- aluminium nitride, silicon–nitrogen defect pair (Si_Al–N_i), energetically preferred configuration in each charge state: HSE06 hybrid DFT (remark: the pair may not be bound; not checked against measurements) ΔE_f (q = +2, E_F = E_VBM) at a hydrostatic volume change ΔV/V_0 = -1.5% 185 meV, ΔE_f (q = +2, E_F = E_VBM) at a hydrostatic volume change ΔV/V_0 = +1.5% -178 meV, change in defect formation energy at -2% biaxial strain in the (001) plane for charge state +2, with the Fermi level at the VBM 109 meV, change in defect formation energy at +2% biaxial strain in the (001) plane for charge state +2, with the Fermi level at the VBM -84 meV, formation energy at -1% strain under [100] uniaxial stress relative to the unstrained crystal, charge state +2, energetically most favourable orientation, Fermi level at the valence band maximum -60 meV, formation energy at +1% strain under [100] uniaxial stress relative to the unstrained crystal, charge state +2, energetically most favourable orientation, Fermi level at the valence band maximum -45 meV